With ωB97X-D3(BJ), we obtain for the reaction of Rh(CH$_{2}$CHCH$_{2}$)$_{3}$ with CH$_{3}$CH$_{2}$OH to form Rh(CH$_{2}$CHCH$_{2}$)$_{2}$(CH$_{3}$CH$_{2}$O) and CH$_{3}$CHCH$_{2}$ in the gas phase a length of the reacting Rh–C bond in the first reactant of 2.13 Å, a Rh–C Mayer bond order in the first reactant (reacting bond) of 1.77, a Hirshfeld atomic charge on rhodium in reactant 1 of 0.39 e, a length of the reacting H–O bond in the second reactant of 0.96 Å and a MBO(H–O) for the reacting bond in the second reactant of 0.98.
Calculations on the Sb–Pt complex ($\mathrm{Sb_{Si}}$–$\mathrm{Pt_{Si}}$) in diamond cubic silicon [Fd-3m, No. 227] (charge +1, atom: Sb with 3 Si at 2.50 to 2.56 Å and 1 Pt at 2.55 Å, part of the defect) with PBEsol ΔSCF on r²SCAN geometries (remark: such values missed their lab check, which had only other elements; one k-point can split like atoms by about 0.3 eV) yield a Sb 3d XPS chemical shift vs. Sb on the Si site (q = +1) of -0.50 eV.